{"formula": "CdAgF4", "sg": "No. 140", "xc": "hybrid DFT (HSE06)", "theoretical E_g (direct) [eV]": 3.12}
{"formula": "Ag2KCs3F9", "sg": "No. 164", "xc": "DFT (r2SCAN)", "theoretical E_g (direct) [eV]": 0.56}
{"formula": "ZnFe4F12", "sg": "C2/m", "xc": "hybrid DFT (HSE06)", "theoretical E_g (direct) [eV]": 1.61}
{"formula": "ScK2P2S7", "sg": "No. 2", "xc": "hybrid DFT (HSE06)", "theoretical E_g (direct) [eV]": 3.28, "theoretical E_g (with SOC) [eV]": 3.24}
{"formula": "RhGeRuO6", "sg": "No. 102", "xc": "hybrid DFT (HSE06)", "theoretical E_g (direct) [eV]": 1.13}
{"formula": "Th2CeN4", "sg": "No. 55", "xc": "hybrid DFT (HSE06)", "theoretical E_g (direct) [eV]": 2.51, "theoretical E_g (with SOC) [eV]": 1.72, "theoretical SOC-corrected minimum direct gap [eV]": 2.47}
{"formula": "Y2CN3I", "sg": "No. 65", "xc": "hybrid DFT (HSE06)", "theoretical E_g (direct) [eV]": 3.38, "theoretical E_g (with SOC) [eV]": 2.76, "theoretical SOC-corrected minimum direct gap [eV]": 3.37}
{"formula": "BaMnSe2", "sg": "P21/c", "xc": "hybrid DFT (HSE06)", "theoretical E_g (direct) [eV]": 3.37}
{"formula": "Rb4ZnH6", "sg": "Cm", "xc": "hybrid DFT (HSE06)", "theoretical E_g (direct) [eV]": 4.20, "theoretical E_g (with SOC) [eV]": 4.10}
{"formula": "Ga2Se5", "sg": "C2/m", "xc": "GW (G0W0 from r2SCAN)", "theoretical E_g (direct) [eV]": 2.37, "VBM quasiparticle weight Z": 0.75, "renormalisation factor Z at the conduction-band minimum": 0.77, "theoretical E_g (with SOC) [eV]": 1.97, "theoretical SOC-corrected minimum direct gap [eV]": 2.34}
{"formula": "NiTeO4", "sg": "No. 74", "xc": "hybrid DFT (HSE06)", "theoretical E_g (direct) [eV]": 2.71, "theoretical E_g (with SOC) [eV]": 2.44}
{"formula": "HfTl2Cl4F2", "sg": "No. 12", "xc": "r2SCAN+rVV10", "theoretical E_g (direct) [eV]": 4.48, "theoretical E_g (with SOC) [eV]": 4.16}
{"formula": "Sb2O6S", "sg": "No. 18", "xc": "hybrid DFT (HSE06)", "theoretical E_g (direct) [eV]": 5.35, "theoretical E_g (with SOC) [eV]": 5.10, "theoretical SOC-corrected minimum direct gap [eV]": 5.25}
{"formula": "Ti2CoSr3O9", "sg": "No. 164", "xc": "hybrid DFT (HSE06)", "theoretical E_g (direct) [eV]": 2.29}
{"formula": "VBiO4", "sg": "No. 52", "xc": "hybrid DFT (HSE06)", "theoretical E_g (direct) [eV]": 3.54, "theoretical E_g (with SOC) [eV]": 3.24, "theoretical SOC-corrected minimum direct gap [eV]": 3.43}
{"formula": "AuPtAgO4", "sg": "No. 74", "xc": "hybrid DFT (HSE06)", "theoretical E_g (direct) [eV]": 1.12, "theoretical E_g (with SOC) [eV]": 0.93, "theoretical SOC-corrected minimum direct gap [eV]": 1.17}